Calculated properties

crystal; method; reacting W-Cl bond length in reactant 1 [Å]; Mayer bond order (MBO) of the reactive W–Cl bond in the first reactant; q(W) (Hirshfeld, reactant 1) [e]; length of the hydrogen–nitrogen bond that reacts in the second reactant [Å]; MBO(H–N) for the reacting bond in the second reactant
gas-phase WO2Cl2 + (CH3)2NNH2 ⟶ WO2(CH3N(CH3)NH)Cl + HCl; ωB97X-D3(BJ); 2.25; 1.09; 0.78; 1.01; 0.99